{"formula": "Ba3Mg2Cu2As4", "sg": "P-3m1, No. 164", "case": "uniaxial [11-20] strain of +2%", "xc": "LAK", "calculated band gap [eV]": 0.6}